Relaxed structures from a DFT study of an extra C atom in amorphous Ti35Si22N43

They can include metastable forms, forms that only their symmetry keeps from distorting, and reference structures, such as a clean host or a free molecule. Many lattices were held, and may come from another functional. Learned potentials proposed many of the starting structures, and made any amorphous part.

A cell of the glass with one added C atom (1 C, 50 N, 26 Si and 40 Ti atoms), relaxed in r2SCAN:
117
Lattice="10.9218 0.0246 -0.2011 0.0218 11.1882 -0.069 -0.2009 -0.0712 10.9122" pbc="T T T"
Ti 9.292 5.028 -0.056
N 9.449 7.122 0.007
Si 8.071 0.548 0.073
Ti 10.329 2.129 0.313
Ti 6.982 9.485 0.253
N 0.946 9.592 0.322
N 4.598 1.032 0.441
N 6.547 7.493 0.509
Ti 4.284 10.097 0.7
Ti 3.195 6.184 0.816
Ti 6.051 5.52 0.912
N 3.43 8.273 0.914
N 9.022 3.385 1.103
Si 1.095 11.166 1.052
N 1.229 6.827 1.163
N 6.089 3.359 1.284
Si 1.739 8.453 1.356
N 3.097 3.021 1.558
Ti 6.258 1.085 1.688
Ti 8.246 7.352 1.672
Si 3.605 1.393 1.816
N 9.207 9.238 1.758
N 10.742 0.604 1.939
N 5.889 10.229 1.902
N 2.6 0.003 2.022
Si 1.408 3.159 1.959
Si 0.03 5.824 1.99
Ti 8.989 11.175 2.114
N 4.392 5.732 2.3
Ti 7.723 3.665 2.505
N 7.457 5.619 2.497
Ti 4.724 3.758 2.826
N 0.866 4.588 2.848
N 1.161 9.003 2.92
N 10.15 6.908 2.964
Si 10.395 8.664 2.953
N 7.799 1.431 3.149
N 4.643 1.602 3.191
N 7.006 8.048 3.436
Si 5.964 9.429 3.41
N 1.324 2.222 3.579
N 4.377 8.886 3.933
Ti 2.75 10.092 3.891
Si 7.062 6.405 3.981
Ti 4.222 6.891 3.954
Ti 0.6 0.391 4.052
N 6.362 3.54 4.125
N 9.592 3.445 4.208
Si 0.4 3.605 4.188
Si 8.882 1.882 4.427
Ti 6.174 1.585 4.493
N 3.687 4.005 4.525
N 9.678 8.76 4.562
Ti 3.054 2.012 4.727
Si 9.86 6.989 4.722
N 6.58 10.449 4.753
N 9.972 0.642 4.919
N 5.673 6.068 4.962
N 8.342 6.293 5.166
N 2.874 6.633 5.29
N 1.245 10.012 5.292
N 3.704 0.185 5.385
Ti 7.646 8.774 5.354
N 1.333 3.948 5.61
Ti 5.346 4.179 5.629
Si 2.761 4.92 5.653
N 7.99 1.996 5.92
Ti 4.812 9.688 5.893
N 0.218 6.647 5.952
Ti 10.317 10.044 6.024
Ti 8.631 4.124 6.138
Ti 1.665 8.153 6.088
N 5.188 2.224 6.228
N 5.928 8.171 6.352
Ti 7.516 -0.017 6.646
Ti 2.015 0.041 6.729
Si 4.446 0.85 6.91
Ti 9.9 1.629 6.882
Ti 6.98 6.474 6.887
Si 0.457 3.622 7.105
N 6.788 4.478 7.108
Ti 4.259 6.97 7.061
N 3.715 4.908 7.152
Si 0.309 5.937 7.522
N 5.775 10.999 7.466
Ti 6.762 2.575 7.568
Si 8.571 8.756 7.68
N 0.279 0.272 7.872
Si 3.227 9.319 7.905
Si 9.131 5.652 8.235
Si -0.006 8.402 8.27
Ti 6.064 9.057 8.303
Si 9.807 10.701 8.453
N 5.732 6.925 8.585
Si 2.17 7.367 8.696
Si 9.375 3.318 8.79
Si 3.248 0.974 8.867
Si 8.33 1.225 8.938
Ti 2.553 4.646 8.894
Ti 5.615 4.824 8.856
Ti 1.025 2.021 9.028
N 5.631 2.738 9.243
N 2.837 2.675 9.313
Ti 1.283 10.346 9.348
C 7.872 9.044 9.403
Ti 5.605 0.558 9.664
Ti 7.472 6.943 9.735
N 5.111 9.665 10.026
N 7.103 4.993 10.228
Ti 0.173 6.567 10.156
Ti 4.666 7.607 10.257
Si 0.475 4.105 10.438
N 4.137 5.132 10.363
N 0.731 0.843 10.604
Ti 7.211 3.016 10.619
Ti 9.55 8.976 10.611
Ti 4.334 3.055 10.708

A cell of the glass after its guest was taken out (50 N, 26 Si and 40 Ti atoms), relaxed in r2SCAN:
116
Lattice="10.9218 0.0246 -0.2011 0.0218 11.1882 -0.069 -0.2009 -0.0712 10.9122" pbc="T T T"
Ti 9.292 5.04 -0.077
N 9.432 7.198 -0.08
Si 8.103 0.386 0.026
Ti 10.343 2.151 0.283
N 0.898 9.595 0.331
N 4.62 1.045 0.444
Ti 6.918 9.454 0.445
N 6.55 7.482 0.515
Ti 4.251 10.111 0.662
Ti 3.194 6.186 0.814
Ti 6.066 5.526 0.902
N 3.412 8.28 0.887
Si 1.087 11.173 1.045
N 9.014 3.371 1.089
N 1.22 6.835 1.16
N 6.098 3.361 1.281
Si 1.724 8.461 1.349
N 3.107 3.022 1.558
Ti 8.294 7.35 1.646
Ti 6.281 1.081 1.685
Si 3.616 1.394 1.818
N 9.205 9.252 1.778
N 10.75 0.629 1.935
N 5.847 10.244 1.944
N 2.594 0.012 2.006
Si 1.417 3.163 1.955
Si 0.02 5.838 1.989
Ti 9.012 11.185 2.134
N 4.386 5.734 2.287
Ti 7.735 3.664 2.502
N 7.466 5.62 2.495
Ti 4.739 3.757 2.825
N 0.854 4.59 2.834
N 1.164 9.017 2.919
N 10.16 6.923 2.972
Si 10.397 8.682 2.966
N 7.808 1.435 3.143
N 4.648 1.606 3.195
N 7.006 8.061 3.448
Si 5.955 9.433 3.446
N 1.332 2.232 3.577
Ti 2.759 10.094 3.878
Ti 0.618 0.396 4.038
Si 7.069 6.416 3.978
Ti 4.222 6.883 3.952
N 4.371 8.876 3.96
N 6.377 3.536 4.133
N 9.587 3.448 4.199
Si 0.396 3.609 4.18
Si 8.888 1.88 4.43
Ti 6.178 1.585 4.5
N 3.692 4.007 4.519
N 9.679 8.765 4.574
Ti 3.07 2.006 4.722
Si 9.864 6.998 4.732
N 6.582 10.453 4.778
N 9.992 0.648 4.909
N 5.674 6.068 4.955
N 8.345 6.302 5.172
N 2.877 6.625 5.292
N 1.26 10.012 5.291
N 3.707 0.182 5.385
Ti 7.658 8.78 5.378
N 1.324 3.957 5.604
Ti 5.349 4.179 5.631
Si 2.763 4.912 5.651
N 7.99 1.974 5.922
Ti 4.808 9.691 5.908
N 0.227 6.657 5.956
Ti 10.342 10.056 5.999
Ti 8.626 4.117 6.131
Ti 1.686 8.151 6.089
N 5.184 2.222 6.225
N 5.932 8.167 6.358
Ti 7.542 11.139 6.621
Ti 2.017 0.046 6.739
Si 4.439 0.853 6.912
Ti 9.887 1.61 6.896
Ti 6.988 6.469 6.899
Ti 4.264 6.965 7.036
Si 0.452 3.624 7.1
N 6.793 4.475 7.109
N 3.721 4.893 7.151
Si 0.323 5.944 7.524
N 5.755 10.994 7.475
Ti 6.763 2.568 7.565
Si 8.508 8.769 7.797
N 0.27 0.258 7.868
Si 3.24 9.31 7.92
Si 9.14 5.637 8.229
Si -0.071 8.399 8.272
Ti 6.032 9.043 8.268
Si 9.765 10.682 8.432
N 5.727 6.911 8.574
Si 2.157 7.376 8.687
Si 9.395 3.322 8.778
Ti 5.598 4.83 8.834
Si 3.248 0.953 8.882
Ti 2.542 4.65 8.883
Si 8.334 1.254 8.953
Ti 1.032 2.017 9.012
N 5.632 2.735 9.242
N 2.837 2.664 9.334
Ti 1.256 10.337 9.347
Ti 5.616 0.513 9.672
Ti 7.46 6.919 9.724
N 5.173 9.658 10.042
Ti 0.172 6.578 10.149
N 7.093 4.988 10.206
Ti 4.69 7.622 10.241
Si 0.484 4.113 10.438
N 4.151 5.144 10.362
N 0.72 0.825 10.581
Ti 7.224 3.002 10.614
Ti 9.519 9.053 10.576
Ti 4.336 3.048 10.699

A cell of the glass with one added C atom (1 C, 50 N, 26 Si and 40 Ti atoms), relaxed in r2SCAN:
117
Lattice="10.9218 0.0246 -0.2011 0.0218 11.1882 -0.069 -0.2009 -0.0712 10.9122" pbc="T T T"
Ti 9.333 5.032 -0.191
N 9.472 7.115 -0.175
Si 8.104 0.612 0.096
Ti 10.282 2.079 0.32
N 0.964 9.59 0.319
N 6.582 7.498 0.421
Ti 7 9.499 0.36
N 4.633 1.037 0.467
Ti 4.286 10.122 0.663
Ti 6.048 5.509 0.848
Ti 3.227 6.193 0.776
N 3.457 8.298 0.901
N 9.027 3.402 1.025
N 1.244 6.816 1.103
Si 1.121 11.152 1.06
N 6.143 3.374 1.281
Si 1.765 8.436 1.328
N 3.121 3.039 1.619
Ti 8.297 7.335 1.577
Ti 6.277 1.124 1.707
N 9.203 9.245 1.696
Si 3.638 1.413 1.839
Si 0.012 5.852 1.931
N 5.854 10.267 1.904
N 2.621 0.027 2.028
N 10.786 0.612 1.969
Si 1.44 3.209 2.041
Ti 9.021 11.179 2.143
N 4.39 5.746 2.27
N 7.426 5.647 2.431
Ti 7.76 3.701 2.512
Ti 4.811 3.783 2.908
N 0.803 4.637 2.852
N 10.119 6.958 2.884
Si 10.397 8.712 2.916
N 1.183 8.983 2.896
N 7.785 1.419 3.129
N 4.713 1.643 3.195
N 6.963 8.099 3.372
Si 5.908 9.464 3.401
N 1.325 2.345 3.668
Si 6.986 6.456 3.886
Ti 4.155 6.901 3.924
N 4.337 8.903 3.949
Ti 2.731 10.117 3.864
Ti 0.624 0.484 4.088
N 9.542 3.382 4.173
N 6.504 3.637 4.217
Si 0.328 3.71 4.246
Si 8.864 1.81 4.401
N 9.638 8.828 4.507
Ti 6.217 1.574 4.569
N 3.596 4.033 4.561
Si 9.782 7.059 4.628
Ti 3.148 1.996 4.676
N 6.55 10.493 4.74
N 9.928 0.582 4.873
N 5.61 6.107 4.899
N 8.286 6.282 5.032
Ti 7.647 8.835 5.261
N 1.243 10.048 5.272
N 3.712 0.182 5.365
N 2.878 6.693 5.363
Ti 8.031 4.06 5.597
Ti 5.265 4.228 5.71
Si 2.747 4.977 5.729
N 7.949 1.918 5.903
C 1.032 4.258 5.871
N 0.14 6.812 5.873
Ti 4.815 9.723 5.884
Ti 1.622 8.181 6.072
Ti 10.405 10.09 6.088
N 5.146 2.247 6.217
N 5.944 8.194 6.311
Ti 2.03 0.169 6.692
Si 1.435 2.633 6.715
Ti 7.56 11.14 6.692
Ti 9.986 1.525 6.794
Ti 7.024 6.517 6.819
Si 4.414 0.878 6.915
Si 0.238 5.513 6.977
Ti 4.327 7.031 7.022
N 6.774 4.486 7.116
N 3.827 4.903 7.181
N 5.73 11.033 7.444
Ti 6.731 2.535 7.534
Si 8.611 8.54 7.526
N 0.219 0.176 7.849
Si 3.2 9.35 7.886
Si 9.224 5.585 8.044
Ti 6.038 9.072 8.245
N 1.378 5.763 8.262
Si -0.055 8.369 8.324
N 5.725 6.918 8.544
Si 9.649 3.32 8.697
Si 2.214 7.312 8.657
Ti 5.63 4.821 8.755
Si 3.242 0.869 8.911
Si 8.513 1.26 8.904
Ti 2.716 4.45 8.952
Ti 0.994 1.945 9.067
N 5.669 2.706 9.244
Si 8.165 10.091 9.197
Ti 1.165 10.382 9.237
N 2.894 2.529 9.469
Ti 5.666 0.485 9.63
Ti 7.494 6.928 9.637
Ti 0.308 6.406 10.047
N 5.144 9.668 10.027
N 7.135 5.003 10.149
Ti 4.669 7.66 10.179
N 4.157 5.044 10.357
Si 0.548 3.961 10.532
N 0.703 0.773 10.596
Ti 7.215 3.034 10.597
Ti 4.377 2.994 10.749
Ti 9.738 8.898 10.668

A cell of the glass after its guest was taken out (50 N, 26 Si and 40 Ti atoms), relaxed in r2SCAN:
116
Lattice="10.9218 0.0246 -0.2011 0.0218 11.1882 -0.069 -0.2009 -0.0712 10.9122" pbc="T T T"
Ti 9.335 5.042 -0.154
Ti 9.932 8.982 -0.201
N 9.481 7.126 -0.112
Si 8.052 0.602 0.088
Ti 10.23 2.057 0.234
N 0.984 9.609 0.267
N 4.591 1.039 0.437
Ti 6.979 9.508 0.374
N 6.585 7.499 0.454
Ti 4.263 10.125 0.673
Ti 3.225 6.226 0.826
Ti 6.047 5.488 0.861
N 3.453 8.314 0.945
Si 1.112 -0.001 1.037
N 9.036 3.38 1.017
N 1.253 6.834 1.174
N 6.122 3.355 1.272
Si 1.752 8.475 1.339
N 3.13 3.056 1.582
Ti 8.279 7.339 1.603
Ti 6.241 1.125 1.699
N 9.195 9.245 1.734
N 10.763 0.627 1.833
Si 3.611 1.42 1.829
N 5.819 10.251 1.914
N 2.595 0.033 2.004
Si 1.459 3.225 2.007
Si 0.031 5.834 1.979
Ti 9.019 11.184 2.101
N 4.386 5.738 2.307
N 7.435 5.618 2.43
Ti 7.777 3.663 2.502
Ti 4.799 3.761 2.917
N 0.801 4.591 2.912
N 10.126 6.942 2.906
Si 10.38 8.698 2.947
N 1.138 9.052 2.889
N 7.745 1.358 3.114
N 4.67 1.649 3.189
N 7.004 8.076 3.374
Si 5.909 9.414 3.396
N 1.325 2.237 3.557
Ti 0.653 0.34 3.935
Si 7.007 6.427 3.89
Ti 2.776 10.06 3.885
N 9.449 3.339 4.006
Ti 4.121 6.813 4.007
N 4.356 8.814 3.959
Si 0.265 3.526 4.205
N 6.502 3.599 4.211
Si 8.849 1.752 4.358
Ti 6.194 1.563 4.56
N 3.63 4.048 4.596
N 9.672 8.767 4.561
Ti 3.108 2.008 4.692
Si 9.817 6.988 4.653
N 6.544 10.442 4.738
N 10.009 0.598 4.807
N 5.643 6.095 4.91
N 8.305 6.232 5.041
Ti 7.665 8.816 5.249
N 3.736 0.176 5.321
N 1.268 9.997 5.287
N 2.883 6.602 5.513
Ti 8.071 4.024 5.591
Ti 5.324 4.214 5.718
N 0.201 6.642 5.842
N 7.959 1.859 5.873
Si 2.821 4.868 5.895
Ti 4.824 9.687 5.881
Ti 1.629 8.145 6.122
Ti 10.401 10.128 6.051
N 5.162 2.241 6.224
N 5.955 8.172 6.336
Si 1 3.439 6.439
Ti 2.023 0.145 6.641
Ti 7.563 11.127 6.69
Ti 9.917 1.61 6.804
Ti 7.051 6.513 6.828
Si 4.431 0.857 6.882
N 6.83 4.477 7.115
Si 0.24 5.546 7.144
Ti 4.331 7.045 7.097
N 3.953 4.907 7.294
N 5.725 10.996 7.436
Ti 6.781 2.529 7.546
Si 8.586 8.541 7.519
N 0.288 0.316 7.719
Si 3.208 9.358 7.869
Si 9.214 5.64 8.144
N 1.451 5.947 8.32
Si -0.112 8.411 8.331
Ti 6.038 9.06 8.26
N 5.758 6.919 8.578
Si 9.557 3.329 8.714
Ti 5.645 4.822 8.742
Si 2.276 7.443 8.824
Si 3.252 0.945 8.854
Si 8.527 1.209 8.905
Ti 0.977 1.986 8.948
Ti 2.75 4.579 9.025
N 5.677 2.708 9.226
Si 8.151 10.054 9.219
Ti 1.192 10.386 9.177
N 2.857 2.622 9.304
Ti 5.651 0.48 9.618
Ti 7.504 6.937 9.67
N 5.118 9.661 10.034
Ti 0.32 6.441 10.109
N 7.136 5.01 10.187
Ti 4.687 7.645 10.224
N 4.183 5.072 10.394
N 0.759 0.816 10.493
Si 0.541 3.969 10.547
Ti 7.218 3.036 10.586
Ti 4.395 2.99 10.734

A cell of the glass after its guest was taken out (50 N, 26 Si and 40 Ti atoms), relaxed in r2SCAN:
116
Lattice="10.9218 0.0246 -0.2011 0.0218 11.1882 -0.069 -0.2009 -0.0712 10.9122" pbc="T T T"
Ti 9.33 5.026 -0.163
Ti 9.936 8.964 -0.223
N 9.483 7.111 -0.148
Si 8.057 0.612 0.088
Ti 10.263 2.074 0.261
N 0.974 9.599 0.262
N 4.577 1.028 0.423
Ti 6.995 9.506 0.372
N 6.583 7.496 0.466
Ti 4.27 10.113 0.677
Ti 3.212 6.228 0.816
Ti 6.051 5.491 0.858
N 3.447 8.308 0.941
N 9.023 3.369 1.025
Si 1.116 11.174 0.971
N 1.239 6.828 1.162
N 6.1 3.361 1.272
Si 1.746 8.467 1.333
N 3.095 3.04 1.587
Ti 8.292 7.318 1.604
Ti 6.228 1.118 1.692
N 9.178 9.241 1.711
Si 3.591 1.403 1.807
N 10.76 0.621 1.85
N 5.831 10.238 1.916
N 2.584 0.019 1.991
Si 1.411 3.195 2.011
Si 0.012 5.838 1.972
Ti 9.005 11.183 2.109
N 4.366 5.734 2.316
Ti 7.749 3.66 2.49
N 7.439 5.604 2.45
Ti 4.726 3.773 2.827
N 0.772 4.585 2.897
N 10.126 6.955 2.907
Si 10.374 8.713 2.927
N 1.136 9.046 2.879
N 7.732 1.343 3.113
N 4.645 1.612 3.167
N 7.014 8.056 3.393
Si 5.924 9.401 3.399
N 1.298 2.247 3.588
Ti 0.633 0.356 3.95
Si 7.049 6.405 3.92
Ti 2.775 10.061 3.874
N 9.394 3.38 4.03
Ti 4.157 6.812 4.024
N 4.363 8.813 3.956
N 6.425 3.512 4.148
Si 0.221 3.546 4.201
Si 8.801 1.793 4.377
Ti 6.138 1.506 4.519
N 9.67 8.803 4.542
N 3.643 4.018 4.629
Ti 3.119 1.992 4.668
Si 9.835 7.027 4.654
N 6.558 10.44 4.739
N 9.992 0.632 4.802
N 5.681 6.061 4.921
N 8.347 6.259 5.08
N 3.754 0.172 5.314
Ti 7.676 8.813 5.259
N 1.271 10.005 5.272
N 2.907 6.592 5.509
Ti 5.395 4.166 5.618
N 0.227 6.707 5.842
N 7.969 1.877 5.906
Si 2.844 4.862 5.92
Ti 4.823 9.678 5.885
Ti 8.472 4.084 5.975
Ti 10.407 10.118 6.048
Ti 1.667 8.166 6.116
N 5.191 2.226 6.214
N 5.951 8.166 6.335
Si 0.904 3.505 6.451
Ti 2.038 0.132 6.631
Ti 7.583 11.129 6.726
Ti 9.948 1.601 6.767
Ti 7.043 6.527 6.843
Si 4.441 0.858 6.879
N 6.828 4.465 7.087
Ti 4.321 7.035 7.116
Si 0.234 5.626 7.151
N 3.961 4.912 7.313
N 5.735 10.997 7.437
Si 8.599 8.544 7.529
Ti 6.786 2.532 7.559
N 0.315 0.311 7.715
Si 3.223 9.374 7.879
Si 9.185 5.665 8.122
N 1.468 5.966 8.31
Si -0.092 8.436 8.335
Ti 6.045 9.056 8.259
Si 9.498 3.343 8.645
N 5.753 6.921 8.574
Si 3.253 0.95 8.842
Ti 5.619 4.82 8.752
Si 2.282 7.462 8.831
Si 8.521 1.207 8.898
Ti 0.97 1.982 8.953
Ti 2.733 4.577 9.035
N 5.656 2.703 9.213
Si 8.16 10.07 9.217
Ti 1.203 10.396 9.179
N 2.842 2.622 9.286
Ti 5.638 0.479 9.621
Ti 7.489 6.928 9.683
N 5.127 9.656 10.036
Ti 0.323 6.439 10.093
N 7.131 5.007 10.177
Ti 4.688 7.638 10.232
N 4.18 5.071 10.389
N 0.738 0.809 10.496
Si 0.513 3.97 10.498
Ti 7.205 3.039 10.566
Ti 4.403 2.982 10.729

A cell of the glass with one added C atom (1 C, 50 N, 26 Si and 40 Ti atoms), relaxed in r2SCAN:
117
Lattice="11.4651 0.0231 -0.1139 0.0274 11.0748 -0.0716 -0.1102 -0.068 10.8842" pbc="T T T"
N 1.552 0.494 -0.001
Si 7.249 2.017 0.046
Ti 0.174 2.187 0.003
N 7.267 4.938 -0.011
Ti 4.055 6.774 -0.018
N 4.079 3.056 0.098
Si 6.624 6.6 0.125
N 7.062 9.795 0.144
Ti 10.716 8.082 0.483
N 4.566 0.106 0.619
Ti 2.762 4.345 0.774
Ti 2.897 1.545 0.874
Ti 5.641 4.139 0.883
Si 6.287 0.052 0.993
Si 9.317 1.885 0.956
N 3.682 8.436 1.041
Ti 0.346 10.493 1.005
C 10.047 3.585 1.148
Ti 8.119 8.399 1.153
Ti 8.718 5.331 1.293
N 9.733 9.959 1.287
N 1.518 2.905 1.575
N 4.135 5.623 1.719
N 9.527 7.048 1.861
Ti 0.304 4.398 2.06
Ti 2.084 7.585 2.064
N 0.461 8.645 2.132
Ti 5.335 7.389 2.235
Ti 3.696 10.122 2.202
N 9.065 1.371 2.613
Si 9.956 10.965 2.718
N 6.393 0.094 2.751
N 3.13 1.033 2.776
N 7.222 8.308 2.842
N 5.438 3.504 2.946
N 0.695 6.065 3.049
N 0.181 0.194 3.065
N 8.159 4.75 3.074
Ti 9.407 3.237 3.239
Ti 1.292 1.839 3.261
Si 4.509 4.946 3.263
Ti 4.928 1.601 3.372
Ti 10.791 7.463 3.354
N 4.83 9.077 3.481
Si 6.462 9.623 3.532
N 11.288 3.454 3.694
Ti 1.193 9.653 3.736
Ti 7.88 6.583 3.754
N 5.651 6.118 3.923
N 2.61 7.342 4.039
N 3.074 4.594 4.097
N 9.209 10.378 4.086
Ti 7.8 0.726 4.301
Si 1.885 5.81 4.277
Ti 6.836 3.983 4.423
Si 3.626 8.51 4.629
N 8.169 2.598 4.794
N 2.862 10.046 4.841
N 9.431 6.974 4.965
N -0.03 8.763 5.14
N 6.889 10.028 5.146
N 4.286 1.453 5.212
N 1.593 2.338 5.378
Si 0.361 3.582 5.414
Ti 8.886 9.081 5.434
Ti 4.879 10.57 5.367
Ti 3.461 3.211 5.575
Si 5.839 6.836 5.561
N 0.976 5.28 5.728
N 5.477 3.697 5.863
N 4.653 8.12 5.928
Ti 2.529 0.628 6.067
Ti 11.131 7.099 6.175
N 10.667 3.242 6.497
Si 11.238 9.826 6.455
Ti 8.697 2.652 6.642
Ti 8.303 6.35 6.575
Ti 5.541 1.872 6.811
Si 5.068 5.061 6.789
N 1.024 10.93 6.906
N 3.384 4.765 7.114
Ti 6.987 10.23 7.149
N 8.228 4.46 7.286
Si 1.886 5.527 7.261
Si 9.316 0.112 7.376
N 8.154 8.403 7.439
Ti -0.057 1.564 7.502
N 1.906 7.205 7.479
N 9.978 6.469 7.756
Ti 3.885 8.213 7.767
N 11.19 8.704 7.814
Si 4.515 10.932 7.888
Ti 10.159 4.501 8.042
Si 3.232 2.016 8.121
N 5.715 4.916 8.375
Si 9.609 8.054 8.37
N 0.835 4.804 8.46
Si 7.284 1.294 8.593
N 5.476 9.547 8.562
Si 1.179 8.087 8.784
Si 5.467 6.591 8.883
Ti 2 11.014 8.866
Si 1.346 3.147 9.011
Ti 7.312 3.915 9.072
Si 9.471 2.134 9.175
Ti 4.023 4.178 9.245
N 2.524 9.093 9.175
Si 10.879 0.004 9.283
Ti 7.004 8.505 9.332
Ti 4.89 1.524 9.983
N 9.12 8.449 9.982
N 2.669 5.469 10.1
Si 0.914 5.571 10.127
N 0.539 7.266 10.165
Ti 4.21 9.531 10.21
Ti 8.855 10.6 10.396
Si 10.262 4.514 10.5

A cell of the glass with one added C atom (1 C, 50 N, 26 Si and 40 Ti atoms), relaxed in r2SCAN:
117
Lattice="11.4651 0.0231 -0.1139 0.0274 11.0748 -0.0716 -0.1102 -0.068 10.8842" pbc="T T T"
N 7.215 5.163 -0.047
Si 6.53 6.797 0.026
N 1.682 0.412 0.13
N 4.075 3.142 0.102
N 7.183 10.058 0.312
Si 7.281 2.273 0.351
Ti 10.657 7.86 0.422
N 4.629 0.177 0.646
Ti 2.668 4.373 0.723
Ti 2.954 1.6 0.908
Ti 5.611 4.269 0.862
Ti 0.364 10.285 0.926
Si 9.527 2.462 1.017
N 3.629 8.469 0.989
Si 6.302 0.231 1.188
Ti 8.152 8.555 1.157
N 9.763 9.984 1.237
Ti 8.699 5.134 1.309
N 1.462 2.893 1.523
N 3.989 5.712 1.691
N 9.38 6.954 1.924
Ti 0.036 4.221 1.96
Ti 2.056 7.533 2.017
N 0.362 8.502 2.118
Ti 3.608 10.134 2.136
Ti 5.239 7.452 2.159
N 9.212 1.486 2.467
Si 9.973 11.046 2.609
N 7.077 8.369 2.724
N 3.154 1.103 2.791
N 0.225 0.138 2.919
N 0.731 5.892 2.892
N 6.271 0.162 2.953
N 5.351 3.579 2.977
N 8.116 4.707 3.125
Ti 1.252 1.816 3.238
Si 4.435 5.024 3.222
Ti 10.777 7.276 3.277
Ti 4.888 1.666 3.421
N 4.683 9.046 3.397
Ti 9.228 3.061 3.527
Ti 7.913 6.633 3.593
Si 6.277 9.62 3.568
N 11.235 3.35 3.651
Ti 1.055 9.559 3.734
N 5.578 6.212 3.85
N 2.464 7.42 4.042
N 9.313 10.535 4.089
N 3.077 4.662 4.158
Si 1.824 5.82 4.231
Ti 6.732 4.116 4.472
Si 3.559 8.608 4.633
N 7.687 2.537 4.729
N 2.643 10.033 4.787
N 9.398 6.904 4.899
Ti 7.623 0.543 4.955
N 11.307 8.783 5.088
N 6.92 9.698 5.107
N 4.386 1.483 5.198
N 1.658 2.288 5.332
Ti 8.954 9.032 5.329
Si 0.351 3.499 5.366
Si 9.979 0.471 5.49
Si 5.707 6.766 5.522
Ti 3.417 3.275 5.581
N 0.932 5.24 5.671
N 4.542 8.072 5.924
Ti 2.741 0.498 6.046
N 5.418 3.657 5.984
Ti 11.102 7.067 6.143
N 10.643 3.214 6.45
Ti 8.241 6.346 6.522
Si 11.329 9.875 6.517
Ti 8.625 2.586 6.605
Si 5.034 5.062 6.829
Ti 6.334 8.895 6.833
Ti 5.48 1.838 6.87
C 7.258 0.839 6.965
N 3.348 4.763 7.126
N 1.197 10.86 7.063
N 8.155 4.464 7.174
Si 1.832 5.504 7.207
Ti 11.379 1.44 7.338
N 1.785 7.176 7.436
N 8.342 8.692 7.409
Ti 8.874 10.779 7.596
N 9.918 6.437 7.688
Ti 3.69 8.32 7.763
N 11.134 8.67 7.808
Ti 10.111 4.487 7.938
Si 4.449 10.933 8.021
Si 3.215 2.009 8.178
N 0.794 4.727 8.372
N 5.693 5.123 8.415
Si 9.617 7.97 8.413
N 5.366 9.392 8.588
Si 5.582 6.899 8.717
Si 7.191 1.335 8.766
Si 1.094 8.025 8.783
Si 1.317 3.085 8.928
Ti 1.98 10.943 8.945
Si 9.505 2.05 9.078
Ti 7.283 4.033 9.111
Ti 4.031 4.201 9.236
N 2.408 9.023 9.236
Si 10.809 10.996 9.28
Ti 7.264 9.006 9.415
Ti 4.98 1.626 10.035
Si 0.854 5.45 10.033
N 2.636 5.463 9.998
N 9.06 8.121 10.028
N 0.453 7.137 10.11
Ti 4.176 9.561 10.226
Si 10.202 4.282 10.423
Ti 8.758 0.098 10.76
Ti 0.176 1.967 10.813
Ti 3.844 6.757 10.762

A cell of the glass after its guest was taken out (50 N, 26 Si and 40 Ti atoms), relaxed in r2SCAN:
116
Lattice="11.4651 0.0231 -0.1139 0.0274 11.0748 -0.0716 -0.1102 -0.068 10.8842" pbc="T T T"
Ti 3.981 6.817 -0.08
Ti 0.231 2.018 -0.014
N 7.22 5.13 -0.01
N 1.667 0.406 0.086
N 4.055 3.153 0.131
Si 6.539 6.774 0.088
Si 7.33 2.204 0.172
N 7.187 10.014 0.261
Ti 10.637 7.935 0.426
N 4.6 0.17 0.611
Ti 2.644 4.387 0.767
Ti 2.917 1.605 0.888
Ti 5.597 4.276 0.871
Ti 0.375 10.3 0.92
N 3.624 8.473 0.977
Si 6.283 0.192 1.076
Si 9.443 2.374 1.168
Ti 8.101 8.493 1.218
N 9.76 9.968 1.26
Ti 8.689 5.129 1.357
N 1.43 2.893 1.536
N 3.977 5.723 1.733
Ti 11.451 4.214 1.883
N 9.389 6.94 1.906
Ti 2.077 7.552 2.04
N 0.373 8.511 2.123
Ti 3.604 10.129 2.117
Ti 5.278 7.45 2.194
Si 10.005 11.027 2.609
N 9.029 1.399 2.668
N 6.292 0.161 2.838
N 3.136 1.085 2.763
N 0.23 0.18 2.896
N 0.734 5.878 2.902
N 7.207 8.446 2.943
N 5.368 3.584 2.979
N 8.124 4.665 3.179
Ti 4.898 1.682 3.342
Ti 1.265 1.822 3.252
Si 4.439 5.018 3.254
Ti 10.787 7.268 3.264
N 4.704 9.07 3.407
Ti 7.903 6.609 3.646
Ti 9.227 3.086 3.694
N 11.216 3.358 3.683
Ti 1.066 9.573 3.718
Si 6.268 9.682 3.658
N 5.603 6.189 3.881
N 2.479 7.408 4.054
N 9.432 10.446 4.096
N 3.084 4.644 4.192
Si 1.835 5.806 4.242
Ti 7.782 0.684 4.25
Ti 6.735 4.154 4.553
Si 3.561 8.611 4.629
N 2.651 10.041 4.773
N 9.43 6.897 4.893
N 7.516 2.442 4.963
N 4.314 1.51 5.128
N 11.347 8.774 5.096
N 6.888 10.081 5.203
N 1.623 2.268 5.345
Ti 8.852 8.977 5.259
Si 0.354 3.508 5.387
Si 5.735 6.763 5.543
Si 9.902 0.42 5.556
Ti 3.427 3.232 5.64
N 0.933 5.242 5.688
N 4.552 8.078 5.918
Ti 2.684 0.518 6.003
N 5.378 3.644 6.013
Ti 11.1 7.079 6.144
Ti 5.899 1.749 6.239
N 10.644 3.226 6.464
Ti 8.239 6.352 6.52
Si 11.346 9.88 6.493
Ti 8.688 2.574 6.654
Ti 6.306 8.934 6.795
Si 5.024 5.059 6.86
N 1.217 10.859 7.052
N 8.178 4.458 7.21
N 3.345 4.787 7.172
Si 1.82 5.503 7.233
Ti 11.371 1.437 7.335
N 8.316 8.698 7.382
N 1.768 7.177 7.454
Ti 8.854 10.769 7.635
N 9.921 6.452 7.697
Ti 3.691 8.287 7.762
N 11.118 8.699 7.798
Ti 10.118 4.511 7.973
Si 4.603 11.005 7.953
Si 3.24 2.063 8.123
N 0.789 4.723 8.406
N 5.691 5.077 8.444
Si 9.605 7.99 8.396
N 5.345 9.384 8.549
Si 7.174 1.333 8.634
Si 5.574 6.85 8.749
Si 1.082 8.054 8.785
Ti 2.023 11.008 8.91
Si 1.304 3.068 8.971
Si 9.476 2.04 9.117
Ti 7.326 4.029 9.111
N 2.404 9.068 9.189
Si 10.823 11.001 9.249
Ti 4.002 4.226 9.27
Ti 7.226 8.936 9.39
Ti 4.934 1.627 10.036
N 2.611 5.484 10.05
N 9.049 8.162 10.009
Si 0.827 5.476 10.057
N 0.433 7.171 10.114
Ti 4.147 9.568 10.174
Si 10.187 4.229 10.457
Ti 8.795 -0.045 10.73
